First-principles data

BaBi₂Li₄ (space group R3̄m); HSE06; computed smallest direct gap 1.286 eV
Co₂GeMn (space group Fm3̄m); r2SCAN+rVV10; volume 11.4 Å³ per atom
CNiRh₂Zn (space group P4/mmm); HSE06; elastic constant C33 375.7 GPa; elastic constant C44 76.77 GPa; Poisson's ratio (Hill average) 0.309; longitudinal speed of sound in a polycrystal 6.238 km/s; transverse speed of sound in a polycrystal 3.281 km/s; elastic Debye temperature 478.9 K
Au₂S₄SnZn (space group I4̄2m), cell parameters taken from Ag₂ZnSnS₄; PBEsol; lowest optical phonon at the zone centre (negative if imaginary) -37.32 cm⁻¹
Cl₆CsRb₂Tl (space group R3); HISS (remark: without LO-TO splitting); top optical phonon 264 cm⁻¹
SrVF6 (space group R-3m), +2% biaxial strain in the (11-20) plane, other dimensions held; HSE06; largest spin moment on one atom 0.830 μB; energy relative to the unstrained cell 2.054 meV/atom; mean in-plane stress, positive in tension 1.794 GPa
Ti3Cu (space group Pm-3n); PBEsol (remark: without LO-TO splitting); top optical phonon 298 cm⁻¹
LaNbO₈Si₂ (space group I4̄m2); PET-OMat-S (machine-learned potential); bulk modulus 169 GPa
Ag₂AlBS₄ (space group I4̄), biaxially strained by -0.75% in the (001) plane; PBEsol; volume 18.0 Å³ per atom
C₄GeMoW₂ (space group P3m1), biaxially strained by +1% in the (112̄0) plane, cell otherwise fixed; PET-OMat-S (machine-learned potential) (remark: without LO-TO splitting); top optical phonon 659 cm⁻¹
BaCu₂O₂ (space group I4₁/amd); PBEsol (remark: doubtful); mean electronic relative permittivity 6.264; long-wavelength refractive index (mean over directions) 2.503
Co₄Ga₃Mn (space group R3̄m), biaxially strained by -3.6% in the (0001) plane, cell otherwise fixed; r2SCAN; density of states within about 0.2 eV of the Fermi level 0.494 states/eV per atom; spin polarisation near the Fermi level 38.01 %; largest spin moment on one atom 3.177 μB; energy relative to the unstrained cell 47.88 meV/atom; mean in-plane stress, positive in tension -20.01 GPa
Cu2ZnCdV2O8 (space group C2/m), +1.5% biaxial strain in the (001) plane; DD-RSH-CAM; computed band gap 3.66 eV
Ta2NbSi (space group Ama2); optB88-vdW; density of states within about 0.4 eV of the Fermi level 1.007 states/eV per atom
BaCa2SeO6 (space group R-3); PBEsol; static permittivity 13.8
ordered Mo₁.₅W₀.₅IrCu (space group C222); MACE-MPA-0 (machine-learned potential); transverse speed of sound in a polycrystal 2.633 km/s; elastic Debye temperature 361.7 K